| Compound | Space group | Case | Theory | N_p↑ − N_p↓ in the atom's PAW sphere [electrons] |
|---|---|---|---|---|
| wurtzite AlN | P63mc | Ge on Al's site next to Mg on Al's site, charge +1, spin 1/2, about Cs symmetry, nucleus: N with 4 Al at 1.89 to 1.90 Å, 2.9 Å from the atom with the most spin, mean of 2 alike | HSE06 | 0.043 |
| monoclinic HfO2 | P21/c | Sr on Hf's site next to a vacancy of O, charge -1, spin 1/2, on the O site with 3 Hf at a mean 2.08 Å, about C1 symmetry, nucleus: O with 4 Hf at 2.15 to 2.29 Å, 2.15 Å from the atom with the most spin | HSE06 | 0.010 |
| theta-Al2O3 | C2/m | F on O's site next to F on O's site, charge -1, spin 1/2, on the O site with 3 Al at a mean 1.83 Å and the O site with 3 Al at a mean 1.79 Å, about C1 symmetry, nucleus: O with 4 Al at 1.79 to 2.04 Å, 3.08 Å from the atom with the most spin | HSE06 | 0.024 |